Simulation summary

Formula  Space group  Case  Theory  E$_{form}$ [eV]
molybdenite (moly disulfide)  P6$_{3}$/mmc  neutral vacancy on the S sublattice ($\mathrm{V_{S}}$), under +1.5% of biaxial strain in the (0001) plane, 24-atom cell, S-rich  PBE+D3(BJ)  3.47